Computed values

r2SCAN+rVV10 gives Ba₇Fe₆S₁₄ (C2/c, no. 15) a nearest-neighbour Fe–S distance of 2.23 Å and a nearest-neighbour Ba–S distance of 3.02 Å.
r²SCAN predicts that Ba2YCu5S6 (C2/m) has a nearest-neighbour Cu–S distance of 2.18 Å, a nearest-neighbour Y–S distance of 2.72 Å and a nearest-neighbour Ba–S distance of 3.18 Å.
r2SCAN+U gives Ca5Cu2Rh2O12 (P1) a nearest-neighbour Rh–O distance of 1.87 Å, a nearest-neighbour Cu–O distance of 1.94 Å and a nearest-neighbour Ca–O distance of 2.29 Å.
r²SCAN predicts that CaLaNi₄Ge₄ (P4/mmm, no. 123) has a nearest-neighbour Ni–Ge distance of 2.36 Å, a nearest-neighbour Ca–Ge distance of 3.20 Å and a nearest-neighbour La–Ge distance of 3.22 Å.
r2SCAN+rVV10 gives Y₂N (R3̄m, no. 166) a nearest-neighbour Y–N distance of 2.42 Å.
r2SCAN+U gives Rb₄KNp₃O₁₂ (I4/mmm, no. 139) a nearest-neighbour Np–O distance of 1.84 Å, a nearest-neighbour K–O distance of 2.54 Å and a nearest-neighbour Rb–O distance of 3.10 Å.
r²SCAN predicts that VCo₉Al₂ (P4/mmm, no. 123) has a nearest-neighbour spacing d(Co–Co) of 2.50 Å, a nearest-neighbour V–Co distance of 2.50 Å and a nearest-neighbour Co–Al distance of 2.52 Å.
r2SCAN+rVV10 predicts that C₃HClS₃ (P2₁/c, no. 14) has a nearest-neighbour C–H distance of 1.08 Å, a nearest-neighbour spacing d(C–C) of 1.35 Å, a nearest-neighbour C–S distance of 1.65 Å and a nearest-neighbour C–Cl distance of 1.72 Å.
r²SCAN gives Ti₃Fe₂₀B₆ (Fm3̄m, no. 225) a nearest-neighbour Fe–B distance of 2.13 Å and a nearest-neighbour Ti–Fe distance of 2.50 Å.
r²SCAN gives HfNi₂Zn (P6₃/mmc, no. 194) a nearest-neighbour Ni–Zn distance of 2.43 Å and a nearest-neighbour Hf–Ni distance of 2.67 Å.
r2SCAN+rVV10 gives (NH₄)₂Se₂ (Amm2, no. 38) a nearest-neighbour N–H distance of 1.03 Å and a nearest-neighbour spacing d(Se–Se) of 2.43 Å.
r2SCAN+rVV10 predicts that Cu₂TiSe₃ (P2₁/m, no. 11) has a nearest-neighbour Ti–Se distance of 2.39 Å and a nearest-neighbour Cu–Se distance of 2.40 Å.